Calculated properties

CaSi2 in R-3m, 0.2 at.% excess Si | RPBE + dilute-defect thermodynamics (remark: the same calculation in r2SCAN missed its lab check on diffusion in compounds) | in-plane (⟂ c) effective diffusion activation energy at 300 °C, Ca vacancy mechanism, including formation and migration terms 1.11 eV | in-plane (⟂ c) effective diffusion activation energy at 300 °C, Si vacancy mechanism, including formation and migration terms 1.47 eV | effective activation energy for divacancy-mediated diffusion in the basal plane at 300 °C (formation + migration) 1.86 eV | effective activation energy for Ca interstitial-mediated diffusion in the basal plane at 300 °C (formation + migration) 5.08 eV | effective activation energy for Si interstitial-mediated diffusion in the basal plane at 300 °C (formation + migration) 1.75 eV